First-principles data

Within PBE0-D3(BJ) on r2SCAN+rVV10 geometries, one N2 molecule in SiO2 glass of ordinary density modelled by the bond-switching method (single-cell bottleneck in a ring containing 7 silicon and 7 oxygen atoms, center-to-nearest-atom distance 2.32 Å in the pristine glass, closest approach 2.53 Å between N and O) (remark: the same calculation in r2SCAN+rVV10 missed its lab check on average over such films; the glass is a bond-switching model) is found to have a permeation energy barrier ΔE_perm (top of the easiest pathway through the glass, with the free gas as zero) of 1.10 eV and a diffusion barrier (highest point on the lowest-barrier path through the glass, relative to the lowest-energy site) of 1.40 eV. Within r2SCAN on r2SCAN+rVV10 geometries, one H2 molecule in hydrogenated silicon nitride glass (SiN:H, H atomic fraction 20%) represented by Si44N62H26 (remark: not checked against measurements; the glass is a bond-switching model) is found to have a median of ETS − E_gas for permeation over 5 cells (TS: highest point of the easiest path through the glass, gas: free-gas reference state) of 1.02 eV and a median diffusion barrier over 5 cells (highest point on the lowest-barrier path through the glass, relative to the lowest-energy site) of 0.90 eV. Within rev-vdW-DF2 on r2SCAN+rVV10 geometries, one CH4 molecule in amorphous hydrogenated silicon carbonitride (a-SiCN:H) containing 39 at.% hydrogen (Si36N22C28H54 model) (remark: not checked against measurements; the glass is a bond-switching model; in some cells one of the path's saddles is unconfirmed, so the barrier may be too low) is found to have a median of ETS − E_gas for permeation over 5 cells (TS: highest point of the easiest path through the glass, gas: free-gas reference state) of 0.82 eV and a median diffusion barrier over 5 cells (highest point on the lowest-barrier path through the glass, relative to the lowest-energy site) of 0.99 eV. Within r2SCAN+rVV10, one H2 molecule in OSG (SiCOH) with two methyl groups per three Si atoms (modeled as Si27C18O45H54) (at the bottleneck of one simulation cell, centered 2.01 Å from the nearest atom of the unperturbed glass, shortest guest–host contact H···H 2.38 Å) (remark: not checked against measurements; the glass is a bond-switching model; the top is approximate, as no saddle converged) is found to have a permeation energy barrier ΔE_perm (top of the easiest pathway through the glass, with the free gas as zero) of 0.01 eV, a diffusion barrier (highest point on the lowest-barrier path through the glass, relative to the lowest-energy site) of 0.09 eV and a ZPE-corrected minus uncorrected permeation barrier of 0.06 eV. One Cl2 molecule in borophosphosilicate glass with three B and two P to 14 Si (modelled as Si28B6P4O75) (at one cell's bottleneck, in a ring of 6 Si, 1 B, 1 P and 8 O atoms, centred 1.83 Å from the nearest atom of the undisturbed glass, closest contact Cl to O 2.69 Å) was studied in r2SCAN+rVV10 (remark: not checked against measurements; the glass is a bond-switching model; a lower path may be missing), where its permeation energy barrier ΔE_perm (top of the easiest pathway through the glass, with the free gas as zero) equals 1.40 eV, its diffusion barrier (highest point on the lowest-barrier path through the glass, relative to the lowest-energy site) equals 1.76 eV and its ZPE-corrected minus uncorrected permeation barrier equals 0.04 eV. Within rev-vdW-DF2 on r2SCAN+rVV10 geometries, one Ar atom in glassy phosphosilicate network of composition Si32P4O74 with 0.125 P atoms per Si (single-cell bottleneck in a ring containing 9 silicon and 9 oxygen atoms, center-to-nearest-atom distance 1.56 Å in the pristine glass, closest approach 2.63 Å between Ar and O) (remark: not checked against measurements; the glass is a bond-switching model) is found to have a permeation energy barrier ΔE_perm (top of the easiest pathway through the glass, with the free gas as zero) of 1.62 eV and a diffusion barrier (highest point on the lowest-barrier path through the glass, relative to the lowest-energy site) of 1.89 eV. Within PBE0-D3(BJ) on r2SCAN+rVV10 geometries, one CO molecule in amorphous SiOCN (hydrogen content 11 at.%, cell composition Si40O40N18C10H14) (diffusion bottleneck of a single cell, in an Si7N2O5 ring, centered 1.76 Å from the closest atom of the guest-free glass, closest contact d(C–O) = 2.35 Å) (remark: not checked against measurements; the glass is a bond-switching model; for the intact gas, which may also react with the glass) is found to have a permeation energy barrier ΔE_perm (top of the easiest pathway through the glass, with the free gas as zero) of 1.93 eV and a diffusion barrier (highest point on the lowest-barrier path through the glass, relative to the lowest-energy site) of 2.33 eV. Within PBE0-D3(BJ) on r2SCAN+rVV10 geometries, one Kr atom in a-SiOC (9 at.% C, H-free, Si42C10O64 supercell) (diffusion bottleneck of a single cell, in an Si12C1O11 ring, centered 2.78 Å from the closest atom of the guest-free glass, closest contact d(Kr–O) = 2.90 Å) (remark: not checked against measurements; the glass is a bond-switching model) is found to have a permeation energy barrier ΔE_perm (top of the easiest pathway through the glass, with the free gas as zero) of 0.05 eV and a diffusion barrier (highest point on the lowest-barrier path through the glass, relative to the lowest-energy site) of 0.38 eV.